Simulation summary

At the r2SCAN+rVV10 level, a (001)-oriented ferroelectric KNbO3 film (P4mm) sandwiched between short-circuited TiN(001) electrodes (16 cation planes thick, ending in NbO2 below and KO above, rock-salt TiN strained to fit the film, started as one domain, polarized toward the top interface, polarity named as it started) (remark: not checked against measurements) shows a bulk ⟨Δz⟩ (mean out-of-plane polar cation–anion offset) of 0.14 Å.